{"compound": "Co4Ge3Hf", "space_group": "#139", "method": "rMS-RPBEl", "magnetic moment per atom [Bohr magnetons per atom]": 0.28}
{"compound": "MoP", "space_group": "P63/mmc", "system": "+2% biaxial strain in the (0001) plane", "method": "PET-OMat-S (machine-learned potential)", "E(ε) − E(0) [meV/atom]": 9.306, "direction-averaged in-plane stress σ_ip (positive for tension) [GPa]": 5.496}
{"compound": "Pd2CoSn", "space_group": "F-43m", "method": "BEEF-vdW", "D(E) averaged from about 0.2 eV below to about 0.2 eV above E_F [states/eV per atom]": 1.111, "average electron speed at the Fermi level [10⁵ m/s]": 3.237, "spin polarization near E_F [%]": -61.57, "highest spin magnetic moment among all atomic sites [μ_B]": 1.426}
{"compound": "Al3Ta2", "space_group": "#63", "system": "at 5 GPa", "method": "GGA-PBEsol", "cell volume per atom [Å3/atom]": 15.7}
{"compound": "Cu4ZnCdSn2S8", "space_group": "C2", "system": "+2% biaxial strain in the (001) plane", "method": "HSE06", "theoretical min. direct gap [eV]": 1.281, "E(ε) − E(0) [meV/atom]": 6.217, "direction-averaged in-plane stress σ_ip (positive for tension) [GPa]": 2.393}
{"compound": "Pt2Se6Sn", "space_group": "#12", "method": "OFR2", "conduction-band effective mass [m₀]": 0.42}
{"compound": "BeCu4S5", "space_group": "#160", "method": "TM", "D(E) averaged from about 0.2 eV below to about 0.2 eV above E_F [states/eV per atom]": 0.655}
{"compound": "AgAu3In4O8", "space_group": "#44", "method": "GGA-PBEsol", "ΔH_f [eV/atom]": -1.06}